First-principles data

| crystal | space group | system | theory | result |
|---|---|---|---|---|
| ThCF | C2/m | - | DFT (r2SCAN) | C46 6.7 GPa |
| CaLaMgZn | P4mm, No. 99 | - | DFT (r2SCAN) | D(EF) 0.88 per eV per atom |
| Na4La3NpTe8 | R-3m, No. 166 | - | r2SCAN+rVV10 | magnitude of the Np spin magnetic moment with spin-orbit coupling 3.71 μ_B; total spin mag. moment incl. SO coupling 3.88 μB per formula unit |
| SrPd2Sb | Pna21, No. 33 | 121Sb Mössbauer spectrum | DFT (r2SCAN) | Sb isomer shift relative to InSb 1.82 mm/s; Sb Mössbauer quadrupole coupling constant e²qQ -6.20 mm/s; zz component of the Sb electric-field-gradient tensor in its principal axis system 14.1 ×10²¹ V/m²; Sb quadrupolar asymmetry parameter ηQ 0.42 |